First-principles data

Hf$_{8}$CN (space group Fm$\bar{3}$m) by OFR2 => density of states within about 0.2 eV of the Fermi level 1.069 states/eV per atom
HfTa$_{2}$S$_{5}$Se (space group P3m1) by rVV10 => density of states within about 0.2 eV of the Fermi level 0.492 states/eV per atom, shear modulus (Hill average) 27.93 GPa, Young's modulus (Hill average) 69.07 GPa, elastic constant C11 140.3 GPa, elastic constant C12 32.73 GPa, elastic constant C13 12.84 GPa
BaZnGe (space group P6$_{3}$/mmc), (0001) plane strained biaxially by +2.4% by PBEsol => density of states within about 0.2 eV of the Fermi level 0.213 states/eV per atom, energy relative to the unstrained cell 8.518 meV/atom, mean in-plane stress, positive in tension 2.092 GPa
Ti$_{2}$TaS$_{5}$Se (space group P3m1), 3 GPa by HISS => density of states within about 0.2 eV of the Fermi level 0.231 states/eV per atom
Ni2AuIn2 (space group P3m1) by SCAN => density of states within about 0.2 eV of the Fermi level 0.501 states/eV per atom
TiTaZrAl5 (space group P4/mmm) by PBEsol => density of states within about 0.2 eV of the Fermi level 0.390 states/eV per atom, shear modulus (Hill average) 81.79 GPa, Young's modulus (Hill average) 200.3 GPa, elastic constant C11 193.2 GPa, elastic constant C12 111.5 GPa, elastic constant C13 63.88 GPa
Sc$_{3}$Se$_{2}$S$_{2}$ (space group C2/m), +3% biaxial strain in (001), no Poisson relaxation by r2SCAN => density of states within about 0.2 eV of the Fermi level 0.328 states/eV per atom, energy relative to the unstrained cell 19.01 meV/atom, mean in-plane stress, positive in tension 4.408 GPa
Ag$_{7}$Sn (space group Fm$\bar{3}$m) by HSE12s => density of states within about 0.2 eV of the Fermi level 0.260 states/eV per atom